Simulation summary

1. the reaction Al(CH3)3Cl* + MoCl3* → Al(CH3)2Cl* + Mo(CH3)Cl3* on Mo(111): RPBE//rev-vdW-DF2 (remark: the barrier may be far too high, as the path may not begin at the reactant's lowest pose; only an estimate, as no saddle converged) E$_{TS}$ − E$_{IS}$, with the reactants adsorbed separately as the initial state 2.63 eV
2. the reaction Ru(CH2CHCH2)* + O* → Ru(CH2CHCH)* + OH* on Ru(0001): RPBE//rev-vdW-DF2 E$_{TS}$ − E$_{IS}$, with the reactants adsorbed separately as the initial state 1.81 eV
3. *CH$_{2}$CHCH + *O → *CH$_{2}$CHC + *OH on Ir(111): rev-vdW-DF2 (remark: this method missed its lab check) E$_{TS}$ − E$_{IS}$, with the reactants adsorbed separately as the initial state 1.31 eV
4. the reaction RhCl(PF3)2* + AlH3* → Rh(PF3)2* + AlH3Cl* on Rh(111): r2SCAN+rVV10//rev-vdW-DF2 (remark: the same calculation in rev-vdW-DF2 missed its lab check; the slab's lower magnetic state isn't used) E$_{TS}$ − E$_{IS}$, with the reactants adsorbed separately as the initial state 0.51 eV